Computed values

1T-hafnium(IV) sulfide, silicon-for-sulfur substitution (Si(S))
functional: DD-RSH-CAM
remark: this charge state isn't settled
d_NN(Si–Hf) at q = -1: 2.63 Å
magnitude of the Si displacement from its lattice site for defect charge -1: 0.32 Å
d_NN(Si–Hf) at q = -2: 2.57 Å
magnitude of the Si displacement from its lattice site for defect charge -2: 0.28 Å